Task: estimate the r2SCAN meta-GGA result for LaCu2ScO2Se2 (P4mm, no. 99) (remark: signs depend on the cell's orientation).
Answer: electrons' part of the Pockels coefficient (r51) 1.78 pm/V, electrons' part of the Pockels coefficient (r13) 1.53 pm/V and electrons' part of the Pockels coefficient (r33) 0.33 pm/V